First-principles data

vanadium disilicide (P6222, No. 180), isolated 0.41 nm thick (10-11) slab, 9-atomic-layer slab with two Si-terminated surfaces, each cleaved 0.60 Å above the underlying Si layer
functional: RPBE on rescaled r2SCAN geometries
largest atomic moment, m_max: 1.03 μB
algebraically smallest magnetic moment on any atom (largest moment defined as positive): -0.02 μB
sum of local magnetic moments per 11-atom cell: 1.25 μB